- intermetallic CaIn2Ir4Sn4, (001) film, thickness ≈ 14 Å, indices referred to the ordered cell, Ge substituted for the outermost Sn: PBEsol mean nearest-neighbour distance 2.625 Å, thickness between the outermost atoms 13.31 Å, minimum distance d_min from a substitution site to any atom in the rest of the slab 2.475 Å
- aluminum niobium carbide AlNbC2 [R-3m, rhombohedral], (11-20) surface plane, d_slab = 6.2 Å: r2SCAN mean nearest-neighbour distance 2.041 Å, distance between the top and bottom atomic planes of the slab 4.671 Å, closest atom–atom distance 2.009 Å
- intermetallic ZrNb2Mo2 [Cmcm, orthorhombic], (001) surface plane, d_slab = 9.3 Å: r2SCAN mean nearest-neighbour distance 2.707 Å, distance between the top and bottom atomic planes of the slab 7.137 Å, closest atom–atom distance 2.579 Å
- Pd3AuSn [C2/c], (001) surface, 9.2 Å film: r2SCAN mean nearest-neighbour distance 2.736 Å, distance between the top and bottom atomic planes of the slab 7.170 Å, closest atom–atom distance 2.689 Å
- intermetallic Pd6ZnIn5 [C2/m, monoclinic], (010) surface plane, d_slab = 6.8 Å: r2SCAN mean nearest-neighbour distance 2.697 Å, distance between the top and bottom atomic planes of the slab 4.803 Å, closest atom–atom distance 2.583 Å
- Bi4Sb2S2Te7 [P1], sheet, 2 layers: rVV10 mean nearest-neighbour distance 3.014 Å, thickness between the outermost atoms 17.80 Å, mean interlayer spacing ⟨d⟩ 10.21 Å
- InSb5Se4Te5 [Cm, monoclinic], sheet, 2 ML: r2SCAN+D3(BJ) mean nearest-neighbour distance 2.871 Å, thickness between the outermost atoms 17.60 Å, mean interlayer spacing ⟨d⟩ 10.19 Å
- lanthanum copper zinc silicide La2CuZnSi2 [P-6m2, hexagonal], (11-20) surface plane, d_slab = 6.2 Å: r2SCAN mean nearest-neighbour distance 2.593 Å, distance between the top and bottom atomic planes of the slab 4.280 Å, closest atom–atom distance 2.308 Å
- ordered Sc0.5Al0.5N, (001) film, roughly 8 Å in thickness, a {100} face of the cubic parent, outermost scandium substituted with indium: PBEsol mean nearest-neighbour distance 2.041 Å, thickness between the outermost atoms 6.395 Å, minimum distance d_min from a substitution site to any atom in the rest of the slab 2.169 Å
- yttrium palladium silicide YPd2Si2 [I4/mmm, tetragonal], (100) surface plane, d_slab = 8.2 Å: r2SCAN mean nearest-neighbour distance 2.512 Å, distance between the top and bottom atomic planes of the slab 6.445 Å, closest atom–atom distance 2.340 Å
- calcium magnesium oxide Ca6Mg2O [Fm-3m, cubic], (111) surface plane, d_slab = 11.7 Å: r2SCAN mean nearest-neighbour distance 2.700 Å, distance between the top and bottom atomic planes of the slab 8.694 Å, closest atom–atom distance 2.436 Å
- intermetallic Au4Ag4Sn [I4/mmm, tetragonal], (110) surface plane, d_slab = 12.6 Å: r2SCAN mean nearest-neighbour distance 2.876 Å, distance between the top and bottom atomic planes of the slab 10.61 Å, closest atom–atom distance 2.838 Å
- Sc4SiTe3 [I4/mmm, tetragonal], (100) surface plane, d_slab = 14.2 Å: r2SCAN mean nearest-neighbour distance 2.757 Å, distance between the top and bottom atomic planes of the slab 12.06 Å, closest atom–atom distance 2.585 Å
- potassium mercury phosphide K4HgP2 [R-3m, rhombohedral], (11-20) surface plane, d_slab = 8.4 Å: r2SCAN mean nearest-neighbour distance 2.844 Å, distance between the top and bottom atomic planes of the slab 5.638 Å, closest atom–atom distance 2.388 Å
- yttrium rhenium silicide YRe4Si2 [P42/mnm, tetragonal], (001) surface plane, d_slab = 6.2 Å: r2SCAN mean nearest-neighbour distance 2.504 Å, distance between the top and bottom atomic planes of the slab 4.324 Å, closest atom–atom distance 2.382 Å
- manganese iron arsenide MnFeAs [F-43m, cubic], (110) surface plane, d_slab = 9.6 Å: PBEsol (remark: doubtful) mean nearest-neighbour distance 2.285 Å, distance between the top and bottom atomic planes of the slab 7.873 Å, closest atom–atom distance 2.138 Å
- Ti3MoC4 [C2/m], (010) surface, 4.6 Å film: r2SCAN mean nearest-neighbour distance 2.081 Å, distance between the top and bottom atomic planes of the slab 3.197 Å, closest atom–atom distance 2.046 Å
- strontium gold copper germanide SrAuCuGe2 [I-4m2, tetragonal], (100) surface plane, d_slab = 10.9 Å: r2SCAN mean nearest-neighbour distance 2.659 Å, distance between the top and bottom atomic planes of the slab 9.296 Å, closest atom–atom distance 2.476 Å
- Y4IrAg3 [P4/mmm], (110) surface, 4.9 Å film: r2SCAN mean nearest-neighbour distance 2.845 Å, distance between the top and bottom atomic planes of the slab 2.644 Å, closest atom–atom distance 2.733 Å
- CdCo2F6 [P-31m], (11-20) surface, 10.3 Å film: HSE06 mean nearest-neighbour distance 2.032 Å, distance between the top and bottom atomic planes of the slab 9.990 Å, closest atom–atom distance 1.936 Å
- intermetallic NiCu5 [C2/m, monoclinic], (100) surface plane, d_slab = 3.8 Å: r2SCAN mean nearest-neighbour distance 2.428 Å, distance between the top and bottom atomic planes of the slab 2.400 Å, closest atom–atom distance 2.400 Å
- HfSn2GeO8 [Immm], (010) surface, 10.0 Å film: r2SCAN mean nearest-neighbour distance 1.961 Å, distance between the top and bottom atomic planes of the slab 9.065 Å, closest atom–atom distance 1.808 Å
- As5P [Aem2, orthorhombic], sheet, 2 ML: rev-vdW-DF2 mean nearest-neighbour distance 2.446 Å, thickness between the outermost atoms 7.995 Å, mean interlayer spacing ⟨d⟩ 5.438 Å
- Rh2O3(II)-type gallium sesquioxide, (100) surface plane, d_slab = 14.7 Å: HSE06 mean nearest-neighbour distance 1.909 Å, distance between the top and bottom atomic planes of the slab 13.18 Å, closest atom–atom distance 1.842 Å